Simulation summary

Calculations on a surface O atom (bonded to 3 Zr, and to Zr of the adsorbate; 0.9 Å below the adsorbate-free surface's top heavy atom) beside the adsorbed product of the step O-Zr(C5H5)(NMe2)2* + H2O → O-Zr(C5H5)(NMe2)(OH)* + HNMe2 (earlier: ZrCp(NMe2)3 binds at O-H and loses NMe2 as HNMe2) on hydroxylated monoclinic ZrO₂(-111) surface (4.5 bridging OH/nm²) (coverage 0.75 per nm²) with r²SCAN+rVV10 (remark: the product may have lower forms) yield a shortest bond length O-Zr of 2.19 Å, a longest bond length O-Zr of 2.35 Å and a bond length O-Zr (to the adsorbate) of 2.19 Å.